{"compound": "Hf6NbC4N3", "space_group": "Cm, monoclinic", "system": "neutral nitrogen-on-carbon antisite (site 1 of 4), 42-atom cell", "method": "HSE06", "mean density of states in a window of roughly ±0.4 eV centred on EF [states/eV per atom]": 0.179}
{"compound": "Ti2NbB4", "space_group": "Immm", "system": "Ta substituting for Nb, 1 in 5", "method": "HSE06", "mean density of states in a window of roughly ±0.4 eV centred on EF [states/eV per atom]": 0.211}
{"compound": "V9Te8", "space_group": "P1, triclinic", "system": "niobium replacing vanadium (site 1 of 9), 1 in 18", "method": "PBEsol", "mean density of states in a window of roughly ±0.4 eV centred on EF [states/eV per atom]": 0.697}
{"compound": "Zr6CoAs2", "space_group": "P31m, trigonal", "method": "r²SCAN+rVV10", "mean density of states in a window of roughly ±0.4 eV centred on EF [states/eV per atom]": 0.790}
{"compound": "ScHf3Al8", "space_group": "P3m1, trigonal", "method": "r²SCAN+SOC", "mean density of states in a window of roughly ±0.4 eV centred on EF [states/eV per atom]": 0.380}
{"compound": "NaCl-type PuP", "system": "arsenic replacing phosphorus, 1 in 16", "method": "LDA", "mean density of states in a window of roughly ±0.4 eV centred on EF [states/eV per atom]": 2.945, "spin polarization near EF [%]": 92.43, "net spin magnetisation per cell [μ_B]": 77.3, "maximum local spin moment [μ_B]": 4.426}
{"compound": "HfTi4NbN6", "space_group": "P4/mmm, tetragonal", "system": "manganese replacing titanium (site 2 of 2), 1 in 16", "method": "r2SCAN", "mean density of states in a window of roughly ±0.4 eV centred on EF [states/eV per atom]": 0.446, "spin polarization near EF [%]": 2.27, "net spin magnetisation per cell [μ_B]": 0.787, "maximum local spin moment [μ_B]": 1.103}
{"compound": "La2Pd4AuSb3", "space_group": "C222", "system": "Cd substituting for Sb (4-fold site), 1 in 9", "method": "r2SCAN", "mean density of states in a window of roughly ±0.4 eV centred on EF [states/eV per atom]": 0.472}
{"compound": "ordered Hf0.75Zr0.25Sb0.5As0.5", "space_group": "P3m1, trigonal", "method": "r²SCAN+D3(BJ)-ATM+SOC", "mean density of states in a window of roughly ±0.4 eV centred on EF [states/eV per atom]": 0.277}
{"compound": "Rh3CoAl4", "space_group": "P4/mmm, tetragonal", "system": "neutral interstitial oxygen atom, 32-atom cell", "method": "HSEsol", "mean density of states in a window of roughly ±0.4 eV centred on EF [states/eV per atom]": 0.161, "spin polarization near EF [%]": 23.64, "net spin magnetisation per cell [μ_B]": 2.244, "maximum local spin moment [μ_B]": 1.146}
{"compound": "Sc4Co3Ga", "space_group": "P4/mmm, tetragonal", "system": "neutral cobalt vacancy (site 1 of 2), 32-atom cell", "method": "r2SCAN", "mean density of states in a window of roughly ±0.4 eV centred on EF [states/eV per atom]": 0.468, "spin polarization near EF [%]": 5.86, "maximum local spin moment [μ_B]": 1.332}
{"compound": "Ti4Co7Ge3Si3", "space_group": "R3m", "system": "neutral Ge-on-Co antisite (6-fold site), 34-atom cell", "method": "LAK", "mean density of states in a window of roughly ±0.4 eV centred on EF [states/eV per atom]": 0.705}
{"compound": "MnGaGe", "space_group": "P4/nmm", "measured": "ordered moment 1.66 μB (Cu2Sb type, for Mn, M(I) site)", "method": "N12", "mean density of states in a window of roughly ±0.4 eV centred on EF [states/eV per atom]": 0.596, "spin polarization near EF [%]": -43.08, "maximum local spin moment [μ_B]": 1.664}
{"compound": "BaGaGe", "space_group": "P-6m2", "method": "OFR2", "mean density of states in a window of roughly ±0.4 eV centred on EF [states/eV per atom]": 0.475}
{"compound": "Li2ZrCoCu2Al3", "space_group": "Amm2, orthorhombic", "method": "PBEsol", "mean density of states in a window of roughly ±0.4 eV centred on EF [states/eV per atom]": 0.554}
{"compound": "Pt8Ga", "space_group": "I4/mmm", "system": "Ir substituting for Pt (next to 2 Ga and 10 Pt), 1 in 24", "method": "TASK", "mean density of states in a window of roughly ±0.4 eV centred on EF [states/eV per atom]": 0.883}
{"compound": "Ti2PtCuAl2", "space_group": "P-6m2, hexagonal", "method": "r²SCAN+rVV10", "mean density of states in a window of roughly ±0.4 eV centred on EF [states/eV per atom]": 0.767}
{"compound": "CoAl3", "space_group": "P-1", "method": "r²SCAN+rVV10", "mean density of states in a window of roughly ±0.4 eV centred on EF [states/eV per atom]": 0.261}
{"compound": "Co2B", "space_group": "I4/mcm, tetragonal", "system": "aluminum replacing boron, 1 in 8", "method": "LDA", "mean density of states in a window of roughly ±0.4 eV centred on EF [states/eV per atom]": 1.129, "spin polarization near EF [%]": -38.83, "net spin magnetisation per cell [μ_B]": 11.96, "maximum local spin moment [μ_B]": 0.852}
{"compound": "Ta4ScV7", "space_group": "C222_1, orthorhombic", "system": "middle pair", "method": "r2SCAN", "remark": "doubtful: the average over energy may be far from the value at the Fermi level itself, and can even change the other way", "mean density of states in a window of roughly ±0.4 eV centred on EF [states/eV per atom]": 1.166}
{"compound": "Hf3Si2", "space_group": "P4/mbm, tetragonal", "system": "magnesium replacing hafnium (4-fold site), 1 in 24", "method": "HSE06", "mean density of states in a window of roughly ±0.4 eV centred on EF [states/eV per atom]": 0.471}
{"compound": "CaLaSe2", "space_group": "I4_1/amd, tetragonal", "system": "bromine replacing selenium, 1 in 16", "method": "r²SCAN+SOC", "mean density of states in a window of roughly ±0.4 eV centred on EF [states/eV per atom]": 0.408}
{"compound": "ScHfN", "space_group": "P3m1, trigonal", "system": "neutral scandium vacancy, 27-atom cell", "method": "optB88-vdW", "mean density of states in a window of roughly ±0.4 eV centred on EF [states/eV per atom]": 0.724}
{"compound": "ZrO", "space_group": "C2/m", "method": "PBEsol", "remark": "doubtful: the average over energy may be far from the value at the Fermi level itself, and can even change the other way", "mean density of states in a window of roughly ±0.4 eV centred on EF [states/eV per atom]": 0.390}